DFT-r2SCAN gives Co7Al4Te2 (cobalt aluminum telluride) (space group No. 99) a shear modulus G of 76 GPa and an E of 183 GPa.